First-principles data

DFT-PBEsol gives SnGe2Se6 (space group C2/c) a polycrystalline transverse sound velocity of 1.493 km/s and a Debye temperature derived from elastic moduli of 163.3 K.

DFT-r2SCAN predicts that RbCsTe (space group P4/nmm) has a calculated bandgap energy of 2.05 eV.